We ran r²SCAN+D3(BJ)+SOC on a neutral Pt vacancy (site 5 of 5) in Pt5SSe8Te (space group P3m1) (45-atom cell) and found that its near-Fermi-level density of states (DOS, window half-width ≈ 0.4 eV) is 0.261 states/eV per atom.